Simulation summary

HSE run on tetragonal BaZnAsF (P4/nmm) finished: HSE06 BTE lattice thermal conductivity κL in the best-conducting direction at 300 K = 4.19 W/mK
HSE run on tetragonal Hg2SnSiAs4 (I-4), temperature: 300 (remark: without scattering by electrons, k-mesh untested) finished: HSE06 BTE lattice thermal conductivity κL in the best-conducting direction at 300 K = 1.40 W/mK, average lattice thermal conductivity without isotope scattering at 300 K from the Boltzmann transport equation using HSE06 = 1.36 W/mK, lattice thermal conductivity κa at 300 K (Boltzmann transport, HSE06 hybrid functional) = 1.40 W/mK, lattice thermal conductivity along the b axis at 300 K from the Boltzmann transport equation with HSE06 = 1.40 W/mK, HSE06 lattice thermal conductivity κ_lat in the c direction at 300 K from the phonon Boltzmann equation = 1.25 W/mK
HSE run on tetragonal BaRuO4 (I4_1/a), temperature: 300 (remark: without scattering by spins) finished: HSE06 BTE lattice thermal conductivity κL in the best-conducting direction at 300 K = 1.63 W/mK, average lattice thermal conductivity without isotope scattering at 300 K from the Boltzmann transport equation using HSE06 = 1.53 W/mK, lattice thermal conductivity κa at 300 K (Boltzmann transport, HSE06 hybrid functional) = 1.63 W/mK, lattice thermal conductivity along the b axis at 300 K from the Boltzmann transport equation with HSE06 = 1.63 W/mK, HSE06 lattice thermal conductivity κ_lat in the c direction at 300 K from the phonon Boltzmann equation = 1.32 W/mK
HSE run on orthorhombic AcAsO (P222_1), temperature: 300 finished: HSE06 BTE lattice thermal conductivity κL in the best-conducting direction at 300 K = 3.49 W/mK, average lattice thermal conductivity without isotope scattering at 300 K from the Boltzmann transport equation using HSE06 = 2.70 W/mK, four-phonon scattering fraction for heat-carrying phonons at 300 K (BTE, HSE06) = 5.2 %, phonon MFP at 50% of cumulative κL at 300 K from the HSE06 Boltzmann transport equation = 27.5 nm, lattice thermal conductivity κa at 300 K (Boltzmann transport, HSE06 hybrid functional) = 3.15 W/mK, lattice thermal conductivity along the b axis at 300 K from the Boltzmann transport equation with HSE06 = 1.46 W/mK